DFT results

[HSE06] BaGe3TeSe3 (Cm) (remark: doubtful: it includes the strain energy of another functional's geometry): alloy formation enthalpy from the Pm parent compounds BaGe3Se4 and BaGe3Te4 = 33.14 meV atom⁻¹